According to r2SCAN+U shifted to the HSE06 gap, orthorhombic CrO(PO₄) (space group Pnma) has a photon energy at which the direct absorption coefficient reaches 1 μm⁻¹ of 3.54 eV, a computed energy difference ΔE (absorption onset minus band gap) of 0.33 eV, a photon energy at which the direct absorption coefficient reaches 10 μm⁻¹ of 3.99 eV, an α at 589 nm (direct transitions only) of 0.00 per μm and an ideal PCE at 0.5 μm absorber thickness (direct transitions only) of 1.2 %.
At the r²SCAN level, orthorhombic Hf₂TiNiCu₂Al₃ (space group Amm2) shows an average imaginary part of the interband relative permittivity (800–2500 nm) of 41.
According to r²SCAN, orthorhombic RbKNaF₄ (space group Cmc2₁) has a volume of 18.0 A^3/atom.
According to r²SCAN, orthorhombic Co₃GeN (space group Cmcm) has a partial DOS of Co 3d states at EF per eV and Co atom of 0.38, a partial DOS of Ge 4s states at EF per eV and Ge atom of 0.010, a partial DOS of Ge 4p states at EF per eV and Ge atom of 0.050 and a partial DOS of N 2p states at EF per eV and N atom of 0.16.